First-principles data

Task: estimate the DFT (PBE) result for the rhombohedral VScC2 (11-20) surface in R-3m, rhombohedral (7.7 Å film).
Answer: density of electronic states g(E) within roughly 0.2 eV on either side of the Fermi level 0.411 states/eV per atom

Q: What does DFT-LDA give for the cubic Mo (111) surface in Im-3m, cubic (6.3 Å film)?
A: The density of electronic states g(E) within roughly 0.2 eV on either side of the Fermi level is 1.062 states/eV per atom.

Task: estimate the DFT (PBEsol) result for the (11-20) surface of RuIr in P-6m2 (4.1 Å film).
Answer: density of electronic states g(E) within roughly 0.2 eV on either side of the Fermi level 1.821 states/eV per atom

Q: What does DFT (PBEsol) give for hcp Au in P63/mmc?
A: The density of electronic states g(E) within roughly 0.2 eV on either side of the Fermi level is 0.300 states/eV per atom and the average electron speed at the Fermi level is 12.88 10⁵ m/s.

Q: What does revPBE give for monoclinic ReMoSe4 in Cm, monoclinic?
A: The density of electronic states g(E) within roughly 0.2 eV on either side of the Fermi level is 0.414 states/eV per atom.

Task: estimate the DFT (PBE) result for a thin film exposing the (101) face of PtPd (about 11 Å thick ({111} on the underlying cubic axes), with Rh for the outermost Pd).
Answer: density of electronic states g(E) within roughly 0.2 eV on either side of the Fermi level 1.929 states/eV per atom, degree of spin polarisation around E_F -11.09 % and largest local magnetic moment (spin contribution) 0.746 Bohr magnetons

Task: estimate the DFT (PBEsol) result for the (100) surface of NaPd3 in I4/mmm (5.9 Å film).
Answer: density of electronic states g(E) within roughly 0.2 eV on either side of the Fermi level 0.868 states/eV per atom

Task: estimate the DFT-LDA result for a thin film exposing the (0001) face of Ag3Au (about 10 Å thick, with Mg for the outermost Ag) (remark: doubtful).
Answer: density of electronic states g(E) within roughly 0.2 eV on either side of the Fermi level 0.301 states/eV per atom

Q: What does DFT-LDA give for a nanosheet of monoclinic VFe2Se4 in C2/m, monoclinic (1 layer)?
A: The density of electronic states g(E) within roughly 0.2 eV on either side of the Fermi level is 0.875 states/eV per atom, the degree of spin polarisation around E_F is -18.15 % and the largest local magnetic moment (spin contribution) is 2.140 Bohr magnetons.

Task: estimate the optB88-vdW result for a (010) film of Pt2GeSi (about 12 Å thick (on the ordered crystal's own axes), with Pb for the outermost Ge).
Answer: density of electronic states g(E) within roughly 0.2 eV on either side of the Fermi level 0.429 states/eV per atom

Task: estimate the DFT (PBE) result for the monoclinic Al3Co2 (100) surface in C2/m, monoclinic (14.8 Å film) (remark: doubtful: the cells may differ in a second way, such as a distortion that only some of them made, so their differences needn't come from the stated change).
Answer: density of electronic states g(E) within roughly 0.2 eV on either side of the Fermi level 0.556 states/eV per atom

Task: estimate the RPBE+D3 result for Cu3Au-type Au3Li (remark: doubtful).
Answer: density of electronic states g(E) within roughly 0.2 eV on either side of the Fermi level 0.255 states/eV per atom

Q: What does DFT (PBEsol) give for a (0001) film of TaGe2 (about 9 Å thick)?
A: The density of electronic states g(E) within roughly 0.2 eV on either side of the Fermi level is 0.808 states/eV per atom.

Task: estimate the DFT (PBEsol) result for trigonal Mg2Li in P-3m1, trigonal.
Answer: density of electronic states g(E) within roughly 0.2 eV on either side of the Fermi level 0.439 states/eV per atom

Q: What does DFT (PBEsol) give for the (010) surface of PtPdSi2 in Pmc21 (18.2 Å film)?
A: The density of electronic states g(E) within roughly 0.2 eV on either side of the Fermi level is 0.427 states/eV per atom.

Task: estimate the DFT (PBE) result for the (110) surface of NaIn in Pm-3m (16.1 Å film).
Answer: density of electronic states g(E) within roughly 0.2 eV on either side of the Fermi level 0.539 states/eV per atom

Q: What does DFT (PBE) give for the rhombohedral ZrHfSe4 (11-20) surface in R-3m, rhombohedral (7.5 Å film) (remark: doubtful)?
A: The density of electronic states g(E) within roughly 0.2 eV on either side of the Fermi level is 0.278 states/eV per atom.

Q: What does DFT (PBE) give for the tetragonal Cu2LaSi2 (100) surface in I4/mmm, tetragonal (4.1 Å film)?
A: The density of electronic states g(E) within roughly 0.2 eV on either side of the Fermi level is 0.409 states/eV per atom.

Task: estimate the revPBE result for a thin film exposing the (001) face of TiC (about 11 Å thick).
Answer: density of electronic states g(E) within roughly 0.2 eV on either side of the Fermi level 0.157 states/eV per atom

Q: What does DFT (PBEsol) give for the L12 Pt3Mn (111) surface in Pm-3m, cubic (11.2 Å film) (remark: doubtful)?
A: The density of electronic states g(E) within roughly 0.2 eV on either side of the Fermi level is 0.927 states/eV per atom.

Task: estimate the DFT (PBE) result for Fe4Co in C2/m (remark: doubtful).
Answer: density of electronic states g(E) within roughly 0.2 eV on either side of the Fermi level 1.630 states/eV per atom

Task: estimate the r2SCAN meta-GGA result for the hexagonal NiSe (10-10) surface (6.3 Å film).
Answer: density of electronic states g(E) within roughly 0.2 eV on either side of the Fermi level 0.551 states/eV per atom

Q: What does PW91 give for a thin film exposing the (0001) face of Ag (about 14 Å thick, with Rh for the outermost Ag)?
A: The density of electronic states g(E) within roughly 0.2 eV on either side of the Fermi level is 1.058 states/eV per atom and the degree of spin polarisation around E_F is -48.65 %.

Task: estimate the DFT (PBE) result for the tetragonal NiPtGeSi (110) surface in P4mm, tetragonal (7.1 Å film).
Answer: density of electronic states g(E) within roughly 0.2 eV on either side of the Fermi level 0.360 states/eV per atom